## RbBa2TaO5 in Immm
DFT-r2SCAN results
longest distance from Ba to its first shell of neighbours: 2.751 Å

## ordered Hf0.5Zr0.5O2 in Pc, (001) in-plane biaxial strain of +0.5%
PET-OMat-S+D3(BJ) (machine-learned potential) results
volume: 11.3 Å³ per atom

## Nb2V4N3 in C2
DFT-PBEsol results
longitudinal speed of sound in a polycrystal: 8.110 km/s
transverse speed of sound in a polycrystal: 4.461 km/s
elastic Debye temperature: 661.1 K

## KHgBiBr3Cl3 in P1
DFT-PBEsol results
remark: doubtful: it relaxed to a cell whose proportions differ from the given one's by over 8%
calculated smallest direct gap: 2.689 eV

## Sc2GaAl3P6 in P31m
DFT-HSE06 results
elastic constant C44: 24.28 GPa
highest zone-centre vibration of the computed cell: 406.4 cm⁻¹
Poisson's ratio (Hill average): 0.347
longitudinal speed of sound in a polycrystal: 6.628 km/s
transverse speed of sound in a polycrystal: 3.206 km/s
elastic Debye temperature: 380.8 K

## ordered Mg0.75Zn0.25Cl2 in C2
DFT-HSE06 results
remark: doubtful: it includes the strain energy of another functional's geometry
energy of mixing from ZnCl2 and MgCl2 in the I-42d structure: 0.726 meV/atom

## FrKBr2 in R-3m
DFT-r2SCAN results
volume: 43.4 Å³ per atom

## chalcopyrite CuGaTe2 in I-42d, +1% uniaxial strain parallel to [100]
PET-OMat-S (machine-learned potential) results
energy relative to the unstrained cell: 0.369 meV/atom
uniaxial stress, positive in tension: 0.420 GPa